Calculated properties

With HISS, we obtain for an N vacancy with added O near the interface of Al2O3 on GaN(0001) (1.5 Å into the GaN from its (0001) gallium-face interface with Al2O3 (interface 1)) (remark: one site in one model; a metastable level in HSE06; the same calculation in HSE06 missed its lab check) a transition level above valence band of GaN (0/-1) of 3.42 eV.

With DFT (r2SCAN), we obtain for the •Ga≡N3 defect near the interface of SiO2 on polar-face GaN (0.6 Å into the GaN from its (0001) gallium-face interface with SiO2 (interface 1)) (remark: one site in one model; the same calculation in HSE06 failed its lab check on Si and SiC) a transition level above valence band of GaN (+1/0) of 2.23 eV.